{"formula": "the Σ3 (771)/(113)[1-10] asymmetric tilt grain boundary in fcc Ir", "xc": "r2SCAN meta-GGA", "smallest distance between two Ir atoms [angstrom]": 2.60}